When the reaction O-H* + HfCl4 → O-HfCl3* + HCl at a full inhibitor layer of pivalic acid (bound by tBuCOOH + OH* → C5H9O2* + H2O; 2.8 per nm²), less one molecule per cell, on amorphous SiO2 with 4.1 OH per nm² (1.45 nm² cell, gas at 10 Pa) is calculated with transition-state theory on rev-vdW-DF2//r²SCAN+rVV10 (remark: not checked against measurements; one patch of a glass that a learned potential made; the slab has a lower form; with estimated vibrations), the log10(net TOF / s⁻¹) at 150 °C, without competing reactions is 4.1, the log10(net TOF / s⁻¹) at 250 °C, without competing reactions is 3.6 and the log10(net TOF / s⁻¹) at 350 °C, without competing reactions is 3.0.

When the reaction Hf(NMe2)4 → Hf(NMe2)4* (between the inhibitors; Hf(NMe2)4 = tetrakis(dimethylamido)hafnium) at a full inhibitor layer of 1,2,4-triazole (bound by triazole → C2H3N3*; 3.8 per nm²), less one molecule per cell, on Ru(0001) (clean surface) (1.57 nm² supercell, gas pressure 10 Pa) is calculated with transition-state theory on rev-vdW-DF2//r²SCAN+rVV10 (remark: not checked against measurements; from a constrained structure, not a true saddle; the inhibitors move aside, over an unknown barrier; the product can fall back, so it assumes a further step that takes 1 s; the top may be a constrained point on the way into the layer; with estimated vibrations), the log10(net TOF / s⁻¹) at 150 °C, without competing reactions is -2.5, the log10(net TOF / s⁻¹) at 250 °C, without competing reactions is -5.8 and the log10(net TOF / s⁻¹) at 350 °C, without competing reactions is -8.1.

When the reaction [C2H3O2]* + Ru(EtCp)2 → EtCp* + [C2H3O2]Ru(EtCp)* (Ru(EtCp)2 = bis(ethylcyclopentadienyl)ruthenium) at a full inhibitor layer of acetic acid (bound by AcOH → C2H3O2* + ½ H2; 7.4 per nm²) on W(110) (clean surface) (1.48 nm² supercell, gas pressure 10 Pa) is calculated with transition-state theory on optB88-vdW//r²SCAN+rVV10 (remark: not checked against measurements; from a constrained structure, not a true saddle; the final products' energy is unknown; with estimated vibrations), the log10(net TOF / s⁻¹) at 150 °C, without competing reactions is -102.9, the log10(net TOF / s⁻¹) at 250 °C, without competing reactions is -83.6 and the log10(net TOF / s⁻¹) at 350 °C, without competing reactions is -70.5.

We ran transition-state theory on ωB97M-V//r²SCAN+rVV10 on the reaction Hacac → acac* + H* (by O-H scission; Hacac = acetylacetone (enol)) on amorphous HfO2 with 6.7 OH per nm² (1.19 nm² cell, gas at 10 Pa) (remark: r2SCAN+rVV10 missed its lab check on sticking probabilities; one patch of a glass that a learned potential made; the product can fall back, so it assumes a further step that takes 1 s; with estimated vibrations) and found that its log10(net TOF / s⁻¹) at 150 °C, without competing reactions is -1.9, its log10(net TOF / s⁻¹) at 250 °C, without competing reactions is -2.0, its log10(net TOF / s⁻¹) at 350 °C, without competing reactions is -3.8 and its log10(net TOF / s⁻¹) at 450 °C, without competing reactions is -5.2.

We ran transition-state theory on HSE06-D3(BJ)//r²SCAN+rVV10 on the reaction [C4H7O2]* + Mo(CO)6 → [C4H7O2]Mo(CO)5* + CO at a full inhibitor layer of butanoic acid (bound by nPrCOOH + OH* → C4H7O2* + H2O; 4.5 per nm²), less one molecule per cell, on non-crystalline Al<sub>2</sub>O<sub>3</sub> with 7.2 surface OH groups per square nanometer (1.11 nm² supercell, gas pressure 10 Pa) (remark: not checked against measurements; an unconfirmed saddle; one patch of a glass that a learned potential made; the reference layer relaxed to a lower form; the slab has a lower form; with estimated vibrations) and found that its log10(net TOF / s⁻¹) at 150 °C, without competing reactions is -12.2, its log10(net TOF / s⁻¹) at 250 °C, without competing reactions is -10.1 and its log10(net TOF / s⁻¹) at 350 °C, without competing reactions is -8.6.

When the reaction Ru(PhEt)(Et-chd) → Ru(PhEt)* + Et-chd* (Ru(PhEt)(Et-chd) = (1-ethyl-1,4-cyclohexadiene)(ethylbenzene)ruthenium) at a full inhibitor layer of 3-hexyne (bound by hexyne → C6H9* + ½ H2; 2.8 per nm²), less one molecule per cell, on clean (100)-oriented TiN surface (1.78 nm² supercell, gas pressure 10 Pa) is calculated with transition-state theory on optB88-vdW//r²SCAN+rVV10 (remark: not checked against measurements; a by-product's leaving isn't counted; a spectator ligand has slipped on or left its metal; from a constrained structure, not a true saddle; with estimated vibrations), the log10(net TOF / s⁻¹) at 150 °C, without competing reactions is -13.3, the log10(net TOF / s⁻¹) at 250 °C, without competing reactions is -11.0 and the log10(net TOF / s⁻¹) at 350 °C, without competing reactions is -9.5.

We ran transition-state theory on optB88-vdW//r²SCAN+rVV10 on the reaction H2 → H* + H* on Cu<sub>2</sub>O(100) surface bearing 5.6 bridging OH groups per nm², representing the native oxide of copper (1.43 nm² supercell, gas pressure 10 Pa) (remark: r2SCAN+rVV10 missed its lab check on barriers; a higher saddle may lie on the way; a lower path may exist; the product can fall back, so it assumes a further step that takes 1 s; with estimated vibrations) and found that its log10(net TOF / s⁻¹) at 150 °C, without competing reactions is -14.7, its log10(net TOF / s⁻¹) at 250 °C, without competing reactions is -13.7, its log10(net TOF / s⁻¹) at 350 °C, without competing reactions is -13.4 and its log10(net TOF / s⁻¹) at 450 °C, without competing reactions is -13.2.

We ran transition-state theory on r²SCAN+rVV10 on the reaction O-H* + Ru(EtCp)(dmpd) → O-Ru(EtCp)* + Hdmpd (Ru(EtCp)(dmpd) = (2,4-dimethylpentadienyl)(ethylcyclopentadienyl)ruthenium) on β-Si<sub>3</sub>N<sub>4</sub>(0001) surface with OH and NH densities of 6.0 and 6.0 nm⁻², respectively (1.50 nm² supercell, gas pressure 10 Pa) (remark: this method missed its lab check on sticking probabilities; the slab has a lower form) and found that its log10(net TOF / s⁻¹) at 150 °C, without competing reactions is -9.2, its log10(net TOF / s⁻¹) at 250 °C, without competing reactions is -6.3, its log10(net TOF / s⁻¹) at 350 °C, without competing reactions is -4.3 and its log10(net TOF / s⁻¹) at 450 °C, without competing reactions is -3.1.